Computed values

Task: estimate the r²SCAN result for the monoclinic PdRuGeSi(1 0 0) surface (space group No. 4) (film thickness 9.6 Å).
Answer: average nearest-neighbor distance 2.462 Å, slab thickness between the outermost nuclei 8.298 Å and minimum distance between any two atoms 2.361 Å

Task: estimate the PBE result for the trigonal NiPd5(10-10) surface (space group No. 164) (film thickness 4.8 Å).
Answer: average nearest-neighbor distance 2.577 Å, slab thickness between the outermost nuclei 3.726 Å and minimum distance between any two atoms 2.391 Å

Q: What does PBEsol give for a (11-20) slab of rhombohedral sodium bismuth sulfide (NaBiS2) (space group No. 166) (film thickness 16.1 Å)?
A: The average nearest-neighbor distance is 2.692 Å, the slab thickness between the outermost nuclei is 14.02 Å and the minimum distance between any two atoms is 2.583 Å.

Task: estimate the PBE result for the trigonal VNbC(11-20) surface (space group No. 156) (film thickness 6.1 Å).
Answer: average nearest-neighbor distance 2.022 Å, slab thickness between the outermost nuclei 4.500 Å and minimum distance between any two atoms 1.939 Å